| crystal | space group | theory | remark | E − E(I-4 order, 100% unlike pairs) [meV atom⁻¹] |
|---|---|---|---|---|
| LiBGeS4 | C2 | SCAN | doubtful: it includes the strain energy of another functional's geometry | 144.6 |
| K2InGaTe4 | C2 | r2SCAN meta-GGA | doubtful: the cells may differ in a second way, such as a distortion that only some of them made, so their differences needn't come from the stated change | -4.792 |
| KGaGeO4 | C2 | HSE06 hybrid DFT | doubtful: it includes the strain energy of another functional's geometry | 27.63 |